DFT results

Calculations on a Ca substitutional on Ga complexed with a Zn substitutional on Ga in β-Ga₂O₃ (charge -1, spin 1/2, on the Ga site with 4 O at a mean 1.84 Å and the Ga site with 6 O at a mean 2.00 Å, about C1 symmetry, nucleus: O with 3 Ga at 1.87 to 2.00 Å, 2.5 Å from the atom with the most spin) with HSE06 yield a spin-up minus spin-down p occupation in the atom's PAW sphere of 0.113 electrons.

Calculations on C on N's site next to Mg on Al's site in wurtzite AlN (space group P63mc) (charge 0, spin 1, about Cs symmetry, nucleus: N with 3 Al at 1.84 to 1.87 Å and 1 Mg at 1.99 Å, 3.33 Å from the atom with the most spin, mean of 2 alike) with HSE06 (remark: the ground state is unsure) yield a spin-up minus spin-down p occupation in the atom's PAW sphere of 0.029 electrons.

With HSE06, we obtain for an Ir substitutional on Zr in monoclinic ZrO₂ (charge -2, spin 1/2, about C1 symmetry, nucleus: O with 1 Ir at 1.99 Å and 3 Zr at 2.12 to 2.28 Å, 1.99 Å from the atom with the most spin) (remark: this charge is never the stable one) a spin-up minus spin-down p occupation in the atom's PAW sphere of 0.035 electrons.

Calculations on Y on Al's site next to interstitial O in α-Al2O3 (space group R-3c) (charge +2, spin 1, about C1 symmetry, nucleus: O with 4 Al at 1.87 to 1.99 Å, 2.48 Å from the atom with the most spin) with HSE06 yield a spin-up minus spin-down p occupation in the atom's PAW sphere of 0.055 electrons.

Calculations on a F substitutional on O complexed with a F substitutional on O in HfZrO₄ (space group #7) (polar orthorhombic phase, Hf and Zr in alternate (001) planes, charge -1, spin 1/2, on the O site with 1 Hf and 2 Zr at a mean 2.11 Å and the O site with 1 Hf and 2 Zr at a mean 2.11 Å, about C1 symmetry, nucleus: O with 2 Hf at 2.12 to 2.23 Å and 2 Zr at 2.12 to 2.26 Å, 3.85 Å from the atom with the most spin) with HSE06 (remark: this charge is never the stable one) yield a spin-up minus spin-down p occupation in the atom's PAW sphere of 0.014 electrons.

With HSE06, we obtain for N on O's site next to Na on Mg's site in MgO (space group Fm-3m) (charge 0, spin 1, about C2v symmetry, nucleus: O with 5 Mg at 2.02 to 2.12 Å and 1 Na at 2.22 Å, 3.08 Å from the atom with the most spin, mean of 4 alike) a spin-up minus spin-down p occupation in the atom's PAW sphere of 0.020 electrons.

Calculations on a P substitutional on Si complexed with a Sn substitutional on Si in quartz (SiO₂) (space group #154) (charge 0, spin 1/2, about C1 symmetry, nucleus: O with 2 Si at 1.61 to 1.62 Å, 3.33 Å from the atom with the most spin) with HSE06 yield a spin-up minus spin-down p occupation in the atom's PAW sphere of 0.008 electrons.

Calculations on a Ca substitutional on Hf in monoclinic HfO₂ (charge -1, spin 1/2, about C1 symmetry, nucleus: O with 3 Hf at 2.04 to 2.16 Å, 2.65 Å from the atom with the most spin) with HSE06 (remark: this charge is never the stable one) yield a spin-up minus spin-down p occupation in the atom's PAW sphere of 0.066 electrons.